Calculations on the (0001) surface of Zr5Sn3B (P63/mcm) (ending in Zr2B over Zr3Sn3) with DFT (r2SCAN) yield an E_vac − E_F of 2.8 eV.
With DFT (r2SCAN), we obtain for the (140) surface of Li2Ca3N6 (Pmma) (ending in 0.5 Ca (out of CaN) over 0.5 N (out of 2 N), 0.5 N (out of 2 N), 0.5 N (out of CaN), half a plane of Li, half a plane of Ca, half a plane of Li, CaN0.5 (out of CaN), 1.5 N (out of 2 N), 1.5 N (out of 2 N), Ca0.5N (out of CaN) and Li) an E_vac − E_F of 2.3 eV.
With DFT (r2SCAN), we obtain for the Zr4Fe4Si7 (100) surface (I4/mmm) (top layer Zr2Si6, then Si) an E_vac − E_F of 4.2 eV.
Calculations on the MoRu3 (10-11) surface (P6_3/mmc) (top layer 2 Ru, then MoRu) with DFT (r2SCAN) yield an E_vac − E_F of 4.4 eV.
Calculations on the Mn3AlC (111) surface (Pm-3m) (top layer Mn3Al, then C) with DFT (r2SCAN) yield an E_vac − E_F of 4.4 eV.
With DFT (r2SCAN), we obtain for the Y4GeN3 (0001) surface (P6_3/mmc) (top layer Y, then N) an E_vac − E_F of 4.3 eV.
With DFT (r2SCAN), we obtain for the (001) surface of Ba2Au3 (Cmcm) (ending in Ba2Au3 over Ba2Au3) an E_vac − E_F of 2.7 eV.
Calculations on the Nb5B6 (021) surface (Cmmm) (top layer half a plane of Nb, then Nb, Nb, Nb and Nb) with DFT (r2SCAN) yield an E_vac − E_F of 3.9 eV.
Calculations on the Heusler Pd2HfAl (111) surface (top layer Pd, then Hf) with DFT (r2SCAN) yield an E_vac − E_F of 4.2 eV.
With DFT (r2SCAN), we obtain for the La5Sn3 (0001) surface (P6_3/mcm) (top layer La3Sn3, then 2 La) an E_vac − E_F of 3.4 eV.
Calculations on the La3Ga2Sn3 (001) surface (Cmcm) (top layer LaSn3, then Ga) with DFT (r2SCAN) yield an E_vac − E_F of 3.8 eV.
Calculations on the (111) surface of MgPd2Cu (Fm-3m) (ending in Pd over Cu) with DFT (r2SCAN) yield an E_vac − E_F of 4.7 eV.
Calculations on the Sc6Al2N (110) surface (Fm-3m) (top layer Sc2Al2N, then 4 Sc) with DFT (r2SCAN) yield an E_vac − E_F of 3.4 eV.
With DFT (r2SCAN), we obtain for the CaAu4Si2 (001) surface (Cmmm) (top layer half a plane of CaAu2, then Au2Si2) an E_vac − E_F of 3.9 eV.
Calculations on the Ta3Te4 (001) surface (C2/m) (top layer Ta, then Te) with DFT (r2SCAN) yield an E_vac − E_F of 3.4 eV.
With DFT (r2SCAN), we obtain for the Bi2GaO5 (001) surface (C2/c) (top layer Bi, then O) an E_vac − E_F of 5.6 eV.